Computed values

tetragonal Zr2InSn (space group P4/mmm) by r2SCAN meta-GGA -> ρ0λ along c 22.91 10⁻¹⁶ Ω m²
tetragonal Hf2Ir (space group I4/mcm) by DFT (PBEsol) -> ρ0λ along c 14.33 10⁻¹⁶ Ω m²
LiMg (space group P-6m2) by AM05 -> ρ0λ along c 12.58 10⁻¹⁶ Ω m²
tetragonal BaZn2SiSn (space group I4mm), keeping the BaZn2AlSn lattice by DFT (PBEsol) -> ρ0λ along c 49.02 10⁻¹⁶ Ω m²
hexagonal CaAuGe (space group P6_3/mmc) by DFT (PBEsol) -> ρ0λ along c 8.236 10⁻¹⁶ Ω m²
BaAuZnGe2 (space group I4mm) by r2SCAN meta-GGA -> ρ0λ along c 20.28 10⁻¹⁶ Ω m²
hexagonal SrCuGe (space group P-6m2) by r2SCAN meta-GGA (remark: doubtful: two programs disagree under PBEsol) -> ρ0λ along c 43.14 10⁻¹⁶ Ω m²
tetragonal ZrIr2Li (space group P4/mmm), keeping the ZrIr2Zn lattice by r2SCAN meta-GGA -> ρ0λ along c 21.29 10⁻¹⁶ Ω m²
rhombohedral Hf2TiC2 (space group R-3m) by r2SCAN meta-GGA -> ρ0λ along c 24.47 10⁻¹⁶ Ω m²
tetragonal Ba3MgAg2 (space group P4/mmm) by r2SCAN meta-GGA -> ρ0λ along c 20.37 10⁻¹⁶ Ω m²
tetragonal Mg2PtSn (space group P4/mmm) by r2SCAN meta-GGA -> ρ0λ along c 12.19 10⁻¹⁶ Ω m²
hexagonal W2Al (space group P6_3/mmc) by r2SCAN meta-GGA -> ρ0λ along c 10.02 10⁻¹⁶ Ω m²